Simulation summary

crystal & space group & case & functional & remark & result & measured \\
\hline
SBrCl3 & Pc & - & r²SCAN+rVV10 & - & volume 26.6 Å^3/atom & - \\
KScO2 & R-3m & - & HSE06 hybrid DFT & - & static k value 15.0 & - \\
BaAl6Ge2 & P4/mmm & wavelength: 532, thickness: 10 & DFT (PBEsol) & - & lowest of the three principal plasma energies 4.43 eV; reflectance R at λ = 532 nm 69 %; plasmonic quality factor −ε1/ε2 at 532 nm 0.34; lightness L* 86; CIELAB a* -1; b* color value (+ yellow, − blue) -4 & - \\
FrHBr2 & C2/m & - & DD-r²SCANH with spin-orbit coupling & - & DD-r²SCANH direct–fundamental gap difference Eg,dir − Eg 0.00 eV & - \\
LiCdPS4 & I-4 & - & r²SCAN+rVV10 & - & volume 23.0 Å^3/atom & - \\
ScMg4 & R-3m & - & anisotropic Eliashberg theory in PBEsol & - & superconducting transition temperature from anisotropic Eliashberg theory 0.0 K & - \\
NdTiNbO6 & Pna21 & - & HSE06 hybrid DFT & 4f levels left out & calculated energy band gap 4.57 eV & - \\
CsClF2 & R-3m & - & r2SCAN meta-GGA & - & r2SCAN high-frequency relative permittivity 1.98 & - \\
calcium sulfate & I41/amd & - & r2SCAN meta-GGA & - & static k value 6.8 & CaSO4 (anhydrite, Cmcm): static permittivity = 6.3 (electromagnetic well-logging value) \\
double perovskite Cs2InSbCl6 & - & - & r2SCAN meta-GGA & - & electron effective mass m* 0.39 m_0 & - \\
CaCo2Si2 & I4/mmm & - & DFT (PBEsol) & - & ρph(300 K) along the most conductive axis 8.68 micro-ohm cm; maximum-to-minimum directional resistivity ratio 1.63; electron-phonon resistivity at 77 K in the Ziman approximation 1.11 micro-ohm cm; temperature coefficient of the phonon-limited resistivity at room temperature 0.404 % per K; Drude relaxation time at room temperature 25.0 fs; plasma frequency (PBEsol) 4.09 eV & - \\
Li3PH(BH4) & P1 & - & r²SCAN+rVV10 & - & density 1.08 g/cc; energy relative to competing phases 12 meV per atom; atomisation energy per atom 3.07 eV atom⁻¹ & - \\